Computed values

At the r²SCAN+rVV10 level, a full inhibitor layer of hexamethyldisilazane (bound by SiMe3(NHSiMe3) → Si2C6H18N* + ½ H2) on clean Ru(0001) surface (1.57 nm² cell, 1.9 molecules per nm²) shows a widest pinhole diameter upon removal of the most weakly adsorbed molecule of 4.9 Å, a projected vdW area of the molecules per unit surface area, overlaps counted once of 0.91, a diameter of the widest gap between adsorbed molecules of 1.9 Å and a mean z_top of the molecules above the surface of 6.5 Å. According to r²SCAN+rVV10, a full inhibitor layer of hexanethiol (bound by HexSH → C6H13S* + ½ H2) on pristine TiN(100) (1.78 nm² cell, 5.6 molecules per nm²) has a widest pinhole diameter upon removal of the most weakly adsorbed molecule of 1.3 Å, a projected vdW area of the molecules per unit surface area, overlaps counted once of 1, a diameter of the widest gap between adsorbed molecules of 0.0 Å and a mean z_top of the molecules above the surface of 9.9 Å.